First-principles data

non-crystalline Ga-Zn oxide of metal composition Ga:Zn = 2:1, Ga atom (neighbours O at 1.87, 1.89 and 1.93 Å; nearest metal Ga at 2.98 Å; 3.31 Å from the defect) with the most spin in its sphere at an O vacancy holding one H (charge 0; as H on metal; the missing O was bonded to 2 Ga and 1 Zn; nearest metals Ga at 1.8 Å, Ga at 1.9 Å, Zn at 3.3 Å, Ga at 3.3 Å and Ga at 3.3 Å); r2SCAN (remark: not checked against measurements; a learned potential made the glass; the structure isn't a minimum in HSE06; it may ionize in a larger cell; this method's Ga and In couplings were 30 to 70% too small in two measured radicals; the isotropic part lacks core polarization; this form is never the stable one in HSE06); isotropic ⁶⁹Ga hyperfine coupling: 3154 MHz; principal ⁶⁹Ga hyperfine value (smallest in size): 3091 MHz; principal ⁶⁹Ga hyperfine value (middle in size): 3091 MHz; principal ⁶⁹Ga hyperfine value (largest in size): 3280 MHz
a-InGaZnO (In:Ga:Zn = 1:4:1), Ga atom (neighbours O at 1.86, 1.93, 1.94, 2.04 and 2.26 Å; H at 1.85 Å; nearest metal Zn at 2.84 Å; 1.85 Å from the defect) at an O vacancy holding one H (charge 0; as H on metal; the missing O was bonded to 2 Ga; nearest metals Ga at 1.7 Å, Ga at 2.1 Å, Ga at 2.7 Å, Zn at 2.8 Å and Zn at 3.1 Å); HSE06 on r2SCAN geometries (remark: not checked against measurements; a learned potential made the glass; it may ionize in a larger cell; this method's Ga and In couplings were 30 to 70% too small in two measured radicals; the isotropic part lacks core polarization; this form is never the stable one in HSE06); isotropic ⁶⁹Ga hyperfine coupling: 299 MHz; principal ⁶⁹Ga hyperfine value (smallest in size): 283 MHz; principal ⁶⁹Ga hyperfine value (middle in size): 285 MHz; principal ⁶⁹Ga hyperfine value (largest in size): 331 MHz